ZnP4 (P41212): calculated and measured properties

Lattice constant c: calculated: DFT-r2SCAN 14.51 Å; DFT-PBEsol 14.39 Å | measured: 14.54 Å
Lattice constant a: calculated: DFT-r2SCAN 5.013 Å; DFT-PBEsol 4.965 Å | measured: 5.015 Å